Simulation summary

Crystal	Symmetry	System	Theory	Result
C₄H₈Cd₃N₆O₁₀S₂	P2₁/c, No. 14	-	r²SCAN+rVV10	E_hull 163 meV per atom; cohesive energy per atom 4.32 eV atom⁻¹; theoretical density 3.11 g/cm^3
AgMnOSe	P4/nmm	-	DFT-r2SCAN	ρλ along the worst axis 938 ×10⁻¹⁶ Ω m²
AgPd₂Te₄	P2/m, No. 10	-	r²SCAN+rVV10	formation energy from the elements -0.24 eV atom⁻¹
AgV₄Se₈	C2/m, No. 12	-	DFT-r2SCAN	formation energy from the elements -0.80 eV atom⁻¹
Tl2OsI2Br4	C2/m	189Os Mössbauer spectrum	r²SCAN+rVV10	δ(Os) relative to the ¹⁸⁹Ir source 1.03 mm/s
Co₃O₂F₄	P1̄, No. 2	-	r²SCAN+U	conduction-band effective mass 43.00 mₑ
Na3Sr2TcO6	C2/m	-	DFT-HSE06	calculated minimum direct energy gap 1.93 eV
La₇VO₇Se₅	Cmcm, No. 63	-	DFT-r2SCAN	saturation magnetization 0.056 T
Ca5LaIn3	P63/mcm	-	DFT-r2SCAN	formation energy from the elements -0.44 eV atom⁻¹
C₈H₂₁Cl₂NOPdS₂	P1̄, No. 2	-	r²SCAN+rVV10 shifted to the HSE06 gap	optical absorption edge at 1 μm⁻¹ (direct transitions only) 3.98 eV; calculated excess of the optical onset over the energy gap 0.01 eV; optical absorption edge at 10 μm⁻¹ (direct transitions only) 4.01 eV; absorption coefficient at 589 nm from direct transitions 0.00 per μm; photovoltaic efficiency limit of a 0.5 μm film from direct optical transitions 0.0 %
CsCoFe₂Cl₈	P1̄, No. 2	-	r²SCAN+U+rVV10	shortest Fe–Cl bond length 2.22 Å; shortest Co–Cl bond length 2.41 Å; shortest Cs–Cl bond length 3.46 Å
Y2Rh5InSi2	P4/mbm	-	DFT-r2SCAN	absorptive part of the interband relative permittivity at 3 eV 10; absorptive part of the interband relative permittivity at 5 eV 10